According to r²SCAN, Ti2Fe2Co2InGa (P-4m2, tetragonal) has an electrons per atom (filled shells, Ti 3d) of 3.0, a band centre from the Fermi level (filled shells, Ti 3d) of -1.81 eV, an electrons per atom (filled shells, Fe 3d) of 6.9, a band centre from the Fermi level (filled shells, Fe 3d) of -1.92 eV, an electrons per atom (filled shells, Co 3d) of 7.9 and a band centre from the Fermi level (filled shells, Co 3d) of -2.01 eV.
At the r2SCAN+rVV10 level, C13H14N2O4S2 (P2_1, monoclinic) shows a volume of 10 Å³/atom.